cubic Rh4Zr3Te4 [P-43m], (110) surface plane by r²SCAN (remark: on (110), next to Rh) → H2 dissociation barrier relative to the adsorbed molecule at the r2SCAN level 0.05 eV, DFT-r2SCAN transition-state energy for bond cleavage in H2 -0.61 eV, r2SCAN dissociative adsorption energy of H2 (adjacent fragments) -0.70 eV
rhombohedral Sc8In23MoS48 [R3] by r²SCAN → computed band gap Eg 1.32 eV